Calculated properties

clean Si(001)-2×1 with rebonded SB steps, reaction AsH2C(CH3)3(g) → AsHC(CH3)3* + H* (dissociative adsorption) at two neighbouring rebonded atoms at a step's foot (bare Si and bare Si), 4.73 nm² cell / r2SCAN+rVV10 (remark: other bonds change too; the steps were kept buckled, though a level form with spins is lower in some methods) / difference in zero-point energy between the transition state and the adsorbed state: -0.09 eV / zero-point vibrational energy (ZPVE) correction to the adsorption energy of the reactant before it reacts: 0.04 eV
α-quartz SiO2(0001) slab terminated with 9.7 fluorine atoms per nm², etch step (*O)2SiF2 + HCl(g) → (*O)SiClF2 + *OH (HCl breaking the Si-O back bond), 1.44 nm² cell / r2SCAN+rVV10 / change in zero-point energy from the adsorbed reactant to the transition state: 0.01 eV / ΔZPE (separated reactants → TS): 0.05 eV / zero-point vibrational energy (ZPVE) correction to the pre-reaction adsorption energy: 0.03 eV / ΔZPE_rxn (separated reactants → product): 0.11 eV
Si0.5Ge0.5(100)-(2×1), with one H on each dimer atom, etch step H2O2(g) → H2O (near the surface, with no covalent bond to it) + O (on the site's own Ge and its neighbour Si), with the surface's Ge-Si (the named bond) parted (the first reaction of H2O2 near the Ge-Si dimer bond of (*Si)2(*SiH)GeH), at a site where one Si atom starts bonded to H at 1.49, Ge at 2.38, Ge at 2.39, Ge at 2.44 Å, 1.22 nm² cell / r2SCAN+rVV10 (remark: one random arrangement of the alloy) / ZPVE correction to the activation barrier from the adsorbed state: -0.05 eV / ΔZPE of the transition state relative to the separated reactants: -0.01 eV / ΔZPE_ads (before reaction): 0.03 eV / ΔE_ZPE for the reaction, from isolated reactants to product: 0.04 eV